{"formula": "substrate-free ZrO2 film with a thickness of 6 cation layers, cut parallel to the (001) plane of the polar Pca21 crystal", "case": "polar axis ∥ c, 1×2 cell (53 Å²), F⁻ added on the (+) face and O→F substitution on the (−) face, 1 each per cell", "xc": "r²SCAN+rVV10", "remark": "not checked against measurements", "avg. F bond length (F CN = 2, positive polar face) [Å]": 2.14, "mean Bader charge of 2-coordinate fluorine at the positively polarised face [e]": -0.76, "avg. O bond length (O CN = 2, positive polar face) [Å]": 1.98, "mean Bader charge of 2-coordinate oxygen at the positively polarised face [e]": -1.23, "avg. O bond length (O CN = 4, positive polar face) [Å]": 2.27, "mean Bader charge of 4-coordinate oxygen at the positively polarised face [e]": -1.37}
{"formula": "isolated slab with 8 metal-atom layers built from bulk P21/c Hf0.5Zr0.5O2 in the (011) orientation", "case": "38 Å² in-plane cell with alternate Hf and Zr layers, 3 O replaced by 3 × 2 F at each of the two surfaces", "xc": "r²SCAN+rVV10", "remark": "not checked against measurements", "mean bond length of F bound to 2 cations (inside the film) [Å]": 2.19, "mean Bader charge of F bound to 2 cations (inside the film) [e]": -0.81}
{"formula": "suspended 6-cation-layer-thick membrane cut parallel to the (101) plane of polar orthorhombic HfO2 (Pmn2_1)", "case": "positive termination with F⁻ attached, negative termination with O substituted by F, 1 of each per 26 Å² in-plane cell, indices in the 3.4 × 5.1 × 3.8 Å basis", "xc": "r²SCAN+rVV10", "remark": "not checked against measurements; it may have no barrier to the lower form; only metastable", "avg. F bond length (F CN = 2, positive polar face) [Å]": 2.22, "mean Bader charge of 2-coordinate fluorine at the positively polarised face [e]": -0.78, "avg. O bond length (O CN = 2, positive polar face) [Å]": 1.97, "mean Bader charge of 2-coordinate oxygen at the positively polarised face [e]": -1.26, "avg. O bond length (O CN = 4, positive polar face) [Å]": 2.20, "mean Bader charge of 4-coordinate oxygen at the positively polarised face [e]": -1.36}
{"formula": "a free-standing (210) film of 16 cation layers cut from rock salt (Fm-3m) MgO", "case": "2×1 cell, with 2 HF taken up on each face per 39 Å² cell", "xc": "r²SCAN+rVV10", "remark": "not checked against measurements", "⟨dM–F⟩ for surface μ_2-F [Å]": 1.95, "mean Bader charge of 2-coordinate fluorine at the surface [e]": -0.88, "⟨dM–O⟩ for surface μ_5-O [Å]": 2.06, "mean Bader charge of 5-coordinate oxygen at the surface [e]": -1.65, "mean surface M–(μ_4-OH) distance [Å]": 2.11, "average Bader charge on surface OH groups coordinated to 4 metal atoms [e]": -0.85}
{"formula": "substrate-free film with 6 layers of cations cut parallel to (001) from a theta-phase Al2O3 crystal (C2/m)", "case": "indexed on a 11.8 × 2.9 × 5.6 Å cell, 2×1 cell, with 1 × (O replaced by 2 F) on each face per 34 Å² cell", "xc": "r²SCAN+rVV10", "remark": "not checked against measurements", "⟨dM–F⟩ for surface μ_2-F [Å]": 1.84, "mean Bader charge of 2-coordinate fluorine at the surface [e]": -0.88, "⟨dM–O⟩ for surface μ_2-O [Å]": 1.75, "mean Bader charge of 2-coordinate oxygen at the surface [e]": -1.60, "⟨dM–O⟩ for surface μ_3-O [Å]": 1.83, "mean Bader charge of 3-coordinate oxygen at the surface [e]": -1.66}
{"formula": "freestanding ZnO thin film with (10-10) orientation and 6 cation layers derived from the wurtzite structure (P63mc)", "case": "2×1 cell, with 1 × (O replaced by 2 F) on each face per 34 Å² cell", "xc": "r²SCAN+rVV10", "remark": "not checked against measurements", "⟨dM–F⟩ for surface μ_2-F [Å]": 1.98, "mean Bader charge of 2-coordinate fluorine at the surface [e]": -0.73, "⟨dM–F⟩ for surface μ_3-F [Å]": 2.05, "mean Bader charge of 3-coordinate fluorine at the surface [e]": -0.78, "⟨dM–O⟩ for surface μ_3-O [Å]": 1.88, "mean Bader charge of 3-coordinate oxygen at the surface [e]": -1.22}